## YGaAlN3 (space group P1)
DFT-PBEsol results
formation energy: -1.2 eV/atom

## Zn4GeSi3As8 (space group P-4)
DFT-r2SCAN results
remark: doubtful: it includes the strain energy of another functional's geometry
formation energy: -0.3 eV/atom